- 4H-SiC (P63mc), Cl on C's site next to vanadium (V, which isn't a vacancy) on Si's site, 4H polytype, charge +2, spin 1, on the quasi-cubic site of C and the quasi-cubic site of Si, about C3v symmetry, nucleus: C with 4 Si at 1.87 to 1.89 Å, 4.02 Å from the atom with the most spin, mean of 6 alike: PBEsol on HSE06 geometries isotropic HFCC for ¹³C 4.52 MHz, anisotropic ¹³C HFC A$_{aniso}$ (A∥ = A$_{iso}$ + 2A_aniso) 0.58 MHz, atomic spin population (Voronoi partitioning) 0.009 electrons
- C (Fd-3m), Na on C's site, charge 0, spin 3/2, about Td symmetry, nucleus: C with 3 C at 1.48 Å and 1 Na at 1.90 Å, with the most spin, mean of 4 alike: DD-PBE0 on HSE06 geometries isotropic HFCC for ¹³C 25.2 MHz, anisotropic ¹³C HFC A$_{aniso}$ (A∥ = A$_{iso}$ + 2A_aniso) 21.4 MHz, atomic spin population (Voronoi partitioning) 0.512 electrons